Simulation summary

K2TaBiS6 in P4/mmm, on the lattice of K2TaNbS6
functional: PBE
remark: doubtful
mean density of states in a window of roughly ±0.2 eV centred on EF: 0.441 states/eV per atom